{"compound": "Y3Co13B2", "space_group": "P6/mmm", "method": "DFT-r2SCAN", "volumetric mass density [g/cc]": 7.60, "energy relative to competing phases [meV atom⁻¹]": 52, "atomisation energy per atom [eV/atom]": 4.95, "N(EF) [per eV per atom]": 0.91}
{"compound": "MgZn3Se4", "space_group": "I-42m", "method": "QSGW with the vertex", "quasiparticle band gap from QSGW including vertex corrections [eV]": 3.37, "vertex-corrected QSGW direct band gap [eV]": 3.37}